Pd2AuGaSn (P3m1) by r²SCAN-L => density of states N(E) averaged over approximately E_F ± 0.2 eV 0.449 states/eV per atom
TaInSe2 (P-6m2) by HISS => density of states N(E) averaged over approximately E_F ± 0.2 eV 0.341 states/eV per atom, avg. Fermi velocity v_F 6.111 10⁵ m/s